[PBE0-D3(BJ)//ωB97X-D3(BJ)] the gas-phase dissociation Hdmpd → dmpd + H, parent molecule: 2,4-dimethyl-1,3-pentadiene, dmpd: 2,4-dimethylpentadienyl radical (remark: not checked against measurements): bond strength (BDE, 0 K) = 3.36 eV
[ωB97M-V//ωB97X-D3(BJ)] Cl atom loss from gaseous TeO2Cl to form TeO2 (remark: not checked against measurements): bond strength (BDE, 0 K) = 1.27 eV
[B2GP-PLYP-D3(BJ)//ωB97X-D3(BJ)] gas-phase dissociation CH2NHMe → CH3NHCH + H, parent molecule: methylaminomethyl radical (remark: not checked against measurements): bond strength (BDE, 0 K) = 3.01 eV
[ωB97M-V//ωB97X-D3(BJ)] Si atom loss from gaseous HNSi to form NH, parent molecule: iminosilylene (remark: not checked against measurements): bond strength (BDE, 0 K) = 6.60 eV
[PBE0-D3(BJ)//ωB97X-D3(BJ)] H atom loss from gaseous SiH2BrI to form SiHBrI (remark: not checked against measurements): bond strength (BDE, 0 K) = 3.53 eV
[PBE0-D3(BJ)//ωB97X-D3(BJ)] the gas-phase dissociation OsI3 → OsI2 + I (remark: not checked against measurements): bond strength (BDE, 0 K) = 2.27 eV
[ωB97M-V//ωB97X-D3(BJ)] the gas-phase dissociation SnF(OH) → Sn(OH) + F (remark: not checked against measurements): bond strength (BDE, 0 K) = 5.32 eV
[B2GP-PLYP-D3(BJ)//ωB97X-D3(BJ)] the gas-phase dissociation AlBr3(CO) → AlBr2(CO) + Br (remark: not checked against measurements): bond strength (BDE, 0 K) = 4.30 eV
[ωB97M-V//ωB97X-D3(BJ)] Br atom loss from gaseous IrClBr3 to form IrClBr2 (remark: not checked against measurements; a ground state's spin is unsure): bond strength (BDE, 0 K) = 1.63 eV
[PBE0-D3(BJ)//ωB97X-D3(BJ)] F atom loss from gaseous InFI2 to form InI2 (remark: not checked against measurements): bond strength (BDE, 0 K) = 4.27 eV
[CCSD(T)//ωB97X-D3(BJ)] Br atom loss from gaseous SiHBrI2 to form SiHI2 (remark: not checked against measurements): bond strength (BDE, 0 K) = 3.71 eV
[CCSD(T)//ωB97X-D3(BJ)] I atom loss from gaseous CCl3I to form CCl3 (remark: not checked against measurements): bond strength (BDE, 0 K) = 1.63 eV